compound  system  theory  remark  result
amorphous multicomponent oxide with In, Ga and Zn cations in a mole ratio of 2:3:1  O atom (bonded to 1 In and 2 Ga; 3.85 Å from the defect) at an O vacancy (charge 0; the missing O was bonded to 2 In, 1 Ga and 1 Zn; nearest metals In at 1.9 Å, Ga at 2.2 Å, Zn at 2.4 Å, In at 2.8 Å and Ga at 3.5 Å)  r2SCAN  such values missed their lab check; a learned potential made the glass  C_Q(¹⁷O) 5.38 MHz; quadrupole asymmetry parameter η 0.40
amorphous multicomponent oxide with In, Ga and Zn cations in a mole ratio of 1:4:1  O atom (bonded to 3 Ga at 1.84 to 1.88 Å), quenched sample no. 5, free of defects  LAK on r2SCAN geometries  such values missed their lab check; a learned potential made the glass  C_Q(¹⁷O) 5.04 MHz
amorphous Ga-Zn oxide (Ga:Zn = 1:2)  O atom (bonded to 1 Ga and 3 Zn at 1.87 to 2.15 Å) (the higher in coupling of 2 such), defect-free, quenched sample 5  LAK on r2SCAN geometries  such values missed their lab check; a learned potential made the glass  C_Q(¹⁷O) 2.15 MHz
amorphous multicomponent oxide with In, Ga and Zn cations in a mole ratio of 3:1:1  O atom (bonded to 3 In and 1 Zn; 3.14 Å from the defect) at interstitial H (charge -1; as H on metal; nearest metals In at 1.9 Å, In at 2.0 Å, Zn at 2.7 Å, Ga at 2.9 Å and In at 3.4 Å)  LAK on r2SCAN geometries  such values missed their lab check; a learned potential made the glass; usually not the lowest form at this charge  C_Q(¹⁷O) -1.65 MHz
low-density amorphous InGaZnO4 (5.24 g/cm³)  O atom (bonded to 1 In, 1 Ga and 1 Zn; 3.76 Å from the defect) at interstitial H (charge +1; as a hydroxyl; nearest metals Ga at 2.4 Å, Ga at 2.6 Å, In at 2.8 Å, In at 3.1 Å and Zn at 3.3 Å)  HSE06 on r2SCAN geometries  such values missed their lab check; a learned potential made the glass; includes a lasting rearrangement of the glass  C_Q(¹⁷O) 5.72 MHz
amorphous InGaO_x (In/Ga = 1/1)  O atom (bonded to 1 In and 3 Ga at 1.94 to 2.25 Å), quenched sample no. 8, free of defects  LAK on r2SCAN geometries  such values missed their lab check; a learned potential made the glass  C_Q(¹⁷O) 4.14 MHz
amorphous InGaO_x (In/Ga = 1/5)  O atom (bonded to 1 In and 2 Ga; 3.62 Å from the defect) at an O vacancy holding two H (charge 0; as two H on metals; the missing O was bonded to 3 Ga; nearest metals Ga at 2.0 Å, Ga at 2.1 Å, Ga at 2.5 Å, Ga at 3.4 Å and In at 3.5 Å)  r2SCAN  such values missed their lab check; a learned potential made the glass  C_Q(¹⁷O) 5.59 MHz; quadrupole asymmetry parameter η 0.06
amorphous InZnO_x (In/Zn = 5/1)  O atom (bonded to 4 In; 2.98 Å from the defect) at an O vacancy holding two H (charge +2; as one H on metal and a hydroxyl; the missing O was bonded to 2 In and 1 Zn; nearest metals Zn at 1.9 Å, In at 2.3 Å, In at 2.5 Å, Zn at 2.7 Å and In at 3.4 Å)  LAK on r2SCAN geometries  such values missed their lab check; a learned potential made the glass  C_Q(¹⁷O) -2.22 MHz
amorphous GaZnO_x (Ga/Zn = 1/1)  O atom (bonded to 3 Ga at 1.87 to 1.95 Å), quenched sample no. 5, free of defects  r2SCAN with semicore states  such values missed their lab check; a learned potential made the glass  C_Q(¹⁷O) 5.70 MHz
amorphous InZnO_x (In/Zn = 1/3)  O atom (bonded to 1 In and 3 Zn; 3.00 Å from the defect) at an O vacancy with one H 3.4 Å away (charge -1; as H on metal; the missing O was bonded to 4 Zn; the metals nearest to the vacant site are In at 1.8 Å, Zn at 1.9 Å, Zn at 1.9 Å, Zn at 2.7 Å and Zn at 3.1 Å)  r2SCAN  such values missed their lab check; a learned potential made the glass; it may ionize in a larger cell; metals trap two of the electrons, and in HSE06 such forms are almost never as stable as charge +1  C_Q(¹⁷O) 2.13 MHz; quadrupole asymmetry parameter η 0.60
amorphous multicomponent oxide with In, Ga and Zn cations in a mole ratio of 3:2:1  O atom (bonded to 2 In and 1 Ga; 3.95 Å from the defect) at an O vacancy holding two H (charge +2; as one H on metal and a hydroxyl; the missing O was bonded to 2 In and 2 Ga; nearest metals Ga at 1.7 Å, In at 2.3 Å, In at 2.4 Å, Ga at 2.6 Å and In at 3.5 Å)  r2SCAN  such values missed their lab check; a learned potential made the glass; the sign means little, as η is near 1  C_Q(¹⁷O) -5.58 MHz; quadrupole asymmetry parameter η 0.95
amorphous InZnO_x (In/Zn = 2/1)  O atom (bonded to 3 In and 1 Zn; 3.66 Å from the defect) at interstitial H (charge +1; as a hydroxyl; nearest metals In at 2.6 Å, In at 2.7 Å, In at 2.7 Å, Zn at 2.8 Å and In at 2.9 Å)  HSE06 on r2SCAN geometries  such values missed their lab check; a learned potential made the glass; includes a lasting rearrangement of the glass  C_Q(¹⁷O) 2.37 MHz
amorphous InGaO_x (In/Ga = 1/2)  O atom (bonded to 3 Ga; 2.85 Å from the defect) at an O vacancy holding one H (charge -1; as H on metal; the missing O was bonded to 2 In and 1 Ga; nearest metals In at 1.9 Å, In at 1.9 Å, Ga at 1.9 Å, In at 3.3 Å and Ga at 3.5 Å)  LAK on r2SCAN geometries  such values missed their lab check; a learned potential made the glass; metals trap two of the electrons, and in HSE06 such forms are almost never as stable as charge +1  C_Q(¹⁷O) 4.51 MHz
amorphous GaZnO_x (Ga/Zn = 2/1)  O atom (bonded to 3 Ga; 3.72 Å from the defect) at an O vacancy (charge +2; the missing O was bonded to 2 Ga and 1 Zn; nearest metals Ga at 2.3 Å, Zn at 2.3 Å, Ga at 2.4 Å, Ga at 3.1 Å and Ga at 3.4 Å)  LAK on r2SCAN geometries  such values missed their lab check; a learned potential made the glass  C_Q(¹⁷O) 5.49 MHz
amorphous In-Ga-Zn oxide (In:Ga:Zn = 1:1:4)  O atom (bonded to 1 Ga and 3 Zn; 2.79 Å from the defect) at an O vacancy with one H 4.2 Å away (charge -1; as H on metal; the missing O was bonded to 1 In and 3 Zn; the metals nearest to the vacant site are Ga at 1.5 Å, In at 1.8 Å, Zn at 2.5 Å, Zn at 2.6 Å and Zn at 3.3 Å)  LAK on r2SCAN geometries  such values missed their lab check; a learned potential made the glass; metals trap two of the electrons, and in HSE06 such forms are almost never as stable as charge +1  C_Q(¹⁷O) 2.56 MHz
amorphous multicomponent oxide with In, Ga and Zn cations in a mole ratio of 1:3:2  O atom (bonded to 1 In and 2 Ga; 3.04 Å from the defect) at an O vacancy with one H 2.2 Å away (charge -1; as H on metal; the missing O was bonded to 3 Ga; the metals nearest to the vacant site are Ga at 1.6 Å, Ga at 1.6 Å, Ga at 2.5 Å, Ga at 3.2 Å and Ga at 3.3 Å)  r2SCAN  such values missed their lab check; a learned potential made the glass; metals trap two of the electrons, and in HSE06 such forms are almost never as stable as charge +1  C_Q(¹⁷O) 5.95 MHz; quadrupole asymmetry parameter η 0.56